Compound; Symmetry; Case; Method; Remark; Result
tetragonal Ti2VAu; P42/mmc; -; PET-MAD-S 1.6 (machine-learned potential); -; wavenumber of the lowest-lying optical phonon at the Brillouin zone centre (negative if imaginary) 96.99 cm^-1
orthorhombic Mo2CuB2; Immm; -; hybrid DFT (HSE06); -; theoretical bandgap energy 0.00 eV
Pd3Si2; R-3m; -; MACE-MPA-0 (machine-learned potential); -; wavenumber of the lowest-lying optical phonon at the Brillouin zone centre (negative if imaginary) 57.84 cm^-1
trigonal VTiSiC3; P3m1; -; hybrid DFT (HSE06); -; density of electronic states g(E) within roughly 0.2 eV on either side of the Fermi level 0.257 states/eV per atom
orthorhombic HfZrPt2Ga4; Amm2; at 4 gigapascals; DFT (PBEsol); without LO-TO splitting; highest optical phonon frequency at Γ 263 cm^-1
monoclinic AgCdAlTe3; Cm; -; hybrid DFT (HSE06); -; theoretical bandgap energy 1.29 eV
hexagonal BaPbSe2; P63/mmc; -; HSE12+SOC; -; Debye temperature from elastic constants 197.1 K
rhombohedral ordered Ga0.4Al0.6N; R3m; -; DFT (r2SCAN); -; harmonic mean of the directional hole effective masses 0.590 m_e